First-principles data

AmFrS2 (space group R-3m, No. 166) | r2SCAN+rVV10 | nearest-neighbour bond length d(Am–S) 2.82 angstrom | nearest-neighbour bond length d(Fr–S) 3.56 angstrom
TiPd3Be2 (space group P4/mmm) | r2SCAN | ρλ figure of merit along the worst transport axis 23.8 ×10⁻¹⁶ Ω m²
Pt4Rh4Sb (space group I4/mmm, No. 139) | r2SCAN | E_f -0.1 eV atom⁻¹
KCaAsO4·8H2O (space group Amm2, No. 38) | r2SCAN+rVV10 | mean atomic volume 9 Å3/atom
La4SbTeS2 (space group Imma, No. 74) | r2SCAN+rVV10 | ε2 at 3 eV excluding the intraband (Drude) term 6.6 | ε2 at 5 eV excluding the intraband (Drude) term 7.2
SnRb4S4 (space group P-43n, No. 218) | r2SCAN+rVV10 | mean net atomic charge of Rb from Bader analysis 0.81 e | mean net atomic charge of Sn from Bader analysis 1.54 e | mean net atomic charge of S from Bader analysis -1.20 e
VCaRbF6 (space group Imma, No. 74) | r2SCAN+U | NV (300 K) 2.7e+20 cm^-3 | splitting between the top valence band and the next same-spin band 0.13 eV
SnMg7 (space group I4/mmm, No. 139), 119Sn Mössbauer effect | r2SCAN | tin isomer shift referenced to SnO2 or CaSnO3 2.08 mm/s | ΔEQ(Sn) -0.29 mm/s | Vzz(Sn) 3.55 ×10²¹ V/m² | EFG asymmetry (Sn) 0.00
Pt4Rh4Nb (space group I4/mmm, No. 139) | r2SCAN | reflection dip wavelength λ_dip 610 nm | R_min at the reflectivity dip 66 %
IrCo5Ti6 (space group Immm, No. 71) | r2SCAN | mean net atomic charge of Ti from Bader analysis 1.36 e | mean net atomic charge of Co from Bader analysis -1.19 e | mean net atomic charge of Ir from Bader analysis -2.24 e
NaGeCO7P (space group P21/m, No. 11) | r2SCAN | nearest-neighbour bond length d(C–O) 1.23 angstrom | nearest-neighbour bond length d(P–O) 1.52 angstrom | nearest-neighbour bond length d(Ge–O) 1.82 angstrom | nearest-neighbour bond length d(Na–O) 2.39 angstrom
ZnAg3Na3Cl8 (space group R-3m, No. 166) | r2SCAN | distance to the convex hull 25 meV atom⁻¹ | atomisation energy per atom 2.94 eV atom⁻¹ | ρ_calc 3.62 g/cm³